Simulation summary

Crystal; Case; Method; Remark; dNN of Rh [Å]
excess Rh atom in non-crystalline Ga2O3; defect charge +3, energetically preferred site of each cell, arithmetic mean over cells; DFT-r2SCAN; "this method missed its lab check; a learned potential made the glass"; 1.91